Calculated properties

With rev-vdW-DF2, we obtain for SiBr2 adsorbed on Mo(111) a shortest adsorbate-to-substrate Br–Mo bond distance of 2.63 Å, a shortest adsorbate-to-substrate Si–Mo bond distance of 2.44 Å and a bromine–silicon bond length in the adsorbate of 2.51 Å.

Calculations on HBr on clean β-Mo2N(001) (coverage 0.69 per nm², intact) with r²SCAN+rVV10 (remark: the surface is metastable, as it has a lower form; at best metastable, as a reacted form is lower in r2SCAN+rVV10) yield a shortest Br(adsorbate)-Mo(surface) bond length of 2.75 Å and a largest Δr(Br–H) upon adsorption of 0.027 Å.

Calculations on SiBr3I adsorbed on the Si-terminated Mo3Si(110) surface with rev-vdW-DF2 yield a shortest adsorbate-to-substrate Br–Mo bond distance of 2.98 Å, a shortest adsorbate-to-substrate I–Mo bond distance of 2.89 Å, a maximum Br-Si bond length within the adsorbate of 2.28 Å and a silicon–iodine bond length in the adsorbate of 2.55 Å.